Simulation summary

crystal, case, theory, remark, "energy change on adding nitrogen to the stoichiometric interface from N2 at 0 K, no correction applied [eV per N added]"
short-circuited Mo(110)/Pca2_1-HfO2(001)/Mo(110) heterostructure, "8 cation planes thick, bcc Mo strained to fit the film, abrupt single-domain model, polarization counted from cubic fluorite, with 1/2 N added for each outermost cation at its top interface, polarized away from the top interface", RPBE on r2SCAN+rVV10 geometries, not checked against measurements; includes any change in the interface's reconstruction, -1.38